Task: estimate the GLLB-SC result for Sn₂GeSi₇ in Cm, No. 8 ((010) biaxial strain, ε∥ = +2%, ε⊥ = 0).
Answer: hole effective mass (harmonic mean over directions) 0.163 m0

Task: estimate the GFN1-xTB (tight binding) result for TiO₂-II (+1% strain along [001], no Poisson relaxation).
Answer: hole effective mass (harmonic mean over directions) 1.151 m0, strain energy per atom 0.822 meV atom⁻¹ and uniaxial stress (tension positive) 2.838 GPa
In the lab, unstrained TiO2 (anatase, I41/amd) shows a hole mass of 0.8 m_e (298 K).

Task: estimate the WC result for HgZn₃S₂Se₂ in Amm2, No. 38 ((010) biaxial strain, ε∥ = +2%, ε⊥ = 0).
Answer: hole effective mass (harmonic mean over directions) 0.191 m0, strain energy per atom 7.907 meV atom⁻¹ and mean in-plane normal stress in the tension-positive convention 2.677 GPa

Q: What does DFT-PBE give for NaBiO2 in C2/c (+1.5% uniaxial strain along [001], other dimensions held)?
A: The hole effective mass (harmonic mean over directions) is 0.698 m0, the strain energy per atom is 1.264 meV atom⁻¹ and the uniaxial stress (tension positive) is 1.969 GPa.